Simulation summary

Crystal & System & Theory & Remark & ⟨σ_ion v⟩ for Maxwellian electrons at kT_e = 2 eV [m³/s] & ⟨σ_ion v⟩ for Maxwellian electrons at kT_e = 3 eV [m³/s] & ⟨σ_ion v⟩ for Maxwellian electrons at kT_e = 5 eV [m³/s] & ⟨σ_ion v⟩ for Maxwellian electrons at kT_e = 10 eV [m³/s] \\
\hline
gaseous Hf(NH2) & name: amidohafnium & binary-encounter-Bethe (BEB) theory on G0W0 levels//ωB97X-D3(BJ) & not checked against measurements & 2.8e-15 & 1.1e-14 & 3.9e-14 & 1.2e-13 \\